rev-vdW-DF2 gives interstitial carbon just below the Al/Ni-terminated (110) surface of NiAl (1.4 C atoms/nm², most stable site up to 2.15 Å deep) a maximum relaxation distance of any host atom of 0.77 Å and a host-lattice distortion energy E_dist of 1.11 eV.
rev-vdW-DF2 gives subsurface silicon occupying an interstitial position in Al-terminated theta-CuAl2(001) (1.4 Si atoms/nm², most stable site 2.15 to 4.3 Å deep) (remark: a whole plane shifted sideways, so it may depend on the slab's size; metastable, as a structure with a displaced host atom lies lower) a maximum relaxation distance of any host atom of 1.44 Å and a host-lattice distortion energy E_dist of 2.27 eV.
rev-vdW-DF2 gives subsurface interstitial Cl under the Ru(0001) surface (1.7 Cl atoms/nm², most stable site 2.15 to 4.3 Å deep) (remark: metastable, as a structure with a displaced host atom lies over 1 eV lower) a maximum relaxation distance of any host atom of 0.89 Å and a host-lattice distortion energy E_dist of 4.90 eV.
rev-vdW-DF2 gives H at a subsurface interstitial site of Mo(110) (1.8 H atoms/nm², most stable site up to 2.15 Å deep) a maximum relaxation distance of any host atom of 0.17 Å and a host-lattice distortion energy E_dist of 0.29 eV.
rev-vdW-DF2 gives atomic Cl on the Rh(100) surface (1.7 Cl atoms/nm², most stable site) a maximum relaxation distance of any host atom of 0.05 Å and a host-lattice distortion energy E_dist of 0.07 eV.
rev-vdW-DF2 gives the transition state for O diffusion into Ir(111) (1.7 O atoms/nm², between its most stable site on the surface and that up to 2.15 Å deep) a maximum relaxation distance of any host atom of 0.42 Å and a host-lattice distortion energy E_dist of 2.27 eV.